Simulation summary

PrRh2Si2 in I4/mmm, (105) surface; r²SCAN; work function 3.70 eV